DFT results

compound, symmetry, case, functional, remark, result, experimental value
trigonal Sn₂C, P3m1, -, SCAN, doubtful: it includes the strain energy of another functional's geometry, heat of formation 0.7 eV per atom, -
orthorhombic ordered RuBr₁.₅I₁.₅, Amm2, +2.4% biaxial strain in the (100) plane, PBE+D3(BJ), -, volume per atom 30 Å^3/atom, -
cubic LiMoCs₂F₆, Fm3̄m, -, PW91, doubtful, hole effective mass (harmonic mean over directions) 8.070 m0, -
trigonal Al₄GaInN₆, P3m1, +1.5% biaxial strain in the (0001) plane, HSE06@PBE, -, calculated min. direct gap 2.691 eV, -
tetragonal ordered Sn₀.₅Ge₀.₂₅Si₀.₂₅, P4̄m2, -, PBEsol, -, unit-cell edge length a 4.280 Å; length of lattice vector c 6.046 Å; calculated density 5.071 g/cm3; ⟨d_NN⟩ 2.612 Å, -
AgAs3, Pm-3m, -, PBE, -, volume per atom 19 Å^3/atom, -
monoclinic GeTi₂O₆, C2, -, SevenNet-l3i5 (machine-learned potential), -, volume per atom 18 Å^3/atom, -
B4 MgO, -, +5.4% shear strain between [1-100] and [0001], GW (G0W0 from PBE), -, calculated band gap 5.4 eV, unstrained MgO (Fm-3m): band gap 7.83 eV